Q: What does r²SCAN+rVV10 give for Ge2SiAs3 in P-3m1?
A: The shear modulus is 58 GPa and the elastic modulus (E) is 144 GPa.